DFT results

Ba3MgO [Pm-3m]; SevenNet-0 (machine-learned potential); Voigt–Reuss–Hill shear modulus: 11.98 GPa; E_Hill: 32.27 GPa; elastic constant C11: 47.90 GPa; elastic constant C12: 28.51 GPa; elastic constant C44: 13.81 GPa; Voigt-Reuss-Hill Poisson ratio ν_VRH: 0.346
trigonal Co1 O6 P2 [P-31m, No. 162]; HSE06 hybrid DFT (remark: not the ground state); Voigt–Reuss–Hill shear modulus: 116.6 GPa; E_Hill: 293.6 GPa; elastic constant C11: 534.7 GPa; elastic constant C12: 183.6 GPa; elastic constant C13: 74.71 GPa; elastic constant C33: 256.9 GPa
Ti2Pd2NiCuZn2 [P-4m2]; PET-OMat-S (machine-learned potential); Voigt–Reuss–Hill shear modulus: 21.22 GPa; E_Hill: 60.65 GPa; elastic constant C11: 205.9 GPa; elastic constant C12: 78.51 GPa; elastic constant C13: 141.0 GPa; elastic constant C33: 143.0 GPa
monoclinic In3 Sc2 Se6 Y1 [C2/m, No. 12]; DFT (PBEsol) (remark: doubtful: it relaxed to a cell whose proportions differ from the given one's by over 8%); Voigt–Reuss–Hill shear modulus: 27.00 GPa; E_Hill: 67.68 GPa; highest Γ-point phonon frequency of the simulation cell: 250.0 cm⁻¹; formation energy referenced to the R-3m phases of ScInSe2 and YInSe2: 4.688 meV/atom; Voigt-Reuss-Hill Poisson ratio ν_VRH: 0.253; polycrystalline longitudinal sound velocity: 3.863 km s⁻¹